Calculated properties

Formula & Symmetry & Theory & Calculated direct band gap [eV] \\
\hline
MgTe3 & No. 113 & HSE06@PBE & 1.158 \\